Calculated properties

Y$_{2}$Zn$_{6}$Sn$_{3}$ (No. 189)
functional: DFT-r2SCAN
electrons per atom (filled shells, Y 4d): 2.4
band centre from the Fermi level (filled shells, Y 4d): -2.50 eV
electrons per atom (filled shells, Zn 3d): 10
band centre from the Fermi level (filled shells, Zn 3d): -8.05 eV
electrons per atom (filled shells, Sn 5s): 1.5
band centre from the Fermi level (filled shells, Sn 5s): -8.37 eV

TiNi$_{14}$Sn (No. 123)
functional: DFT-r2SCAN
volume: 11 Å³ per atom

C$_{10}$H$_{10}$FNO$_{3}$S (No. 2)
functional: r²SCAN+rVV10
hole mass (at 15° from b): 1.8 m_e
hole mass (at 15° from c): 5.8 m_e

La$_{2}$Ni$_{4}$BiAs$_{3}$ (No. 115)
functional: DFT-r2SCAN
interband ε2 (0.5 eV): 78
interband ε2 (0.75 eV): 32
interband ε2 (1 eV): 25
interband ε2 (1.25 eV): 19
interband ε2 (1.5 eV): 14
interband ε2 (2 eV): 15